Compound & Case & Functional & Remark & Initial-state EB(defective) − EB(pristine) for Ga 2p, averaged over 2 atoms 2.7 Å from the defect center [eV] & Initial-state In 3d core-level binding energy shift relative to the pristine crystal for an atom 2.8 Å from the defect center [eV] & Initial-state Ga 2p core-level binding energy shift relative to the pristine crystal for an atom 4.3 Å from the defect center [eV] & Initial-state EB(defective) − EB(pristine) for Ga 2p, averaged over 2 atoms 5.4 Å from the defect center [eV] & Initial-state In 3d core-level binding energy shift relative to the pristine crystal for an atom 5.8 Å from the defect center [eV] & Initial-state EB(defective) − EB(pristine) for Ga 2p, averaged over 2 atoms 5.8 Å from the defect center [eV] \\
\hline
CuAu-I ordered In₀.₅Ga₀.₅As & Sn–C defect pair (Sn_In–C_As), ordered model with indium and gallium on alternate (001) planes (actual alloy mostly disordered), defect charge 0 & DFT-r2SCAN & such values missed their lab check, which had only other elements; one k-point can split like atoms by about 0.3 eV & -0.04 & 0.04 & 0.00 & 0.14 & -0.10 & -0.10 \\